Computed values

According to DFT-PBEsol, Sn$_2$SiGe$_3$ (P3m1) (-1% biaxial strain in the (0001) plane) has a length of lattice vector a of 4.146 Å, a c of 10.34 Å, a crystallographic density D$_x$ of 5.215 g/cc, an average nearest-neighbor distance of 2.508 Å, a minimum first-shell coordination distance d$_{min}$ of Sn of 2.584 Å and a longest Sn bond length in the first coordination shell of 2.649 Å.
At the PBEsol0 level, Li2TaNbO6 (R3) shows a calculated E$_{gap}$ of 5.73 eV.
According to DFT-PBEsol, Hf3ZrO8 (Amm2) (-0.8% biaxial strain in the (100) plane) has a strain-induced change in total energy of 1.510 meV per atom and an average in-plane stress (tensile positive) of -2.556 GPa.
At the DFT-PBE level, half-Heusler ZnLiAs (remark: without LO-TO splitting) shows a highest optical phonon frequency at Γ of 316 cm⁻¹.
According to DFT-PBEsol, SnTiBa$_2$O$_6$ (P4/mmm) (+0.8% biaxial strain in the (100) plane) has a volume of 13.5 Å³ per atom.
According to DFT-r2SCAN, Mo$_2$WNbTa$_2$ (Cmm2) (+1% biaxial strain in the (100) plane, other dimensions held) has a calculated E$_{gap}$ of 0.00 eV.
At the SevenNet-l3i5 (machine-learned potential) level, W3MoGeSi7 (Cm) shows a Hill shear modulus of 94.82 GPa, a modulus of elasticity (Hill average) of 247.7 GPa, a Poisson's ratio ν$_H$ in the Hill approximation of 0.306, a longitudinal sound velocity v$_l$ (polycrystalline) of 6.102 km s⁻¹, a shear sound speed (polycrystalline) of 3.227 km s⁻¹ and a θ$_D$ from the mean sound velocity of 446.3 K.
According to r²SCAN+D3(BJ)-ATM, K2S3 (Cmc21) (-1.5% biaxial strain in the (001) plane) has a lowest q = 0 optical phonon frequency ν$_{opt}$ (minus sign if imaginary) of 63.49 cm⁻¹.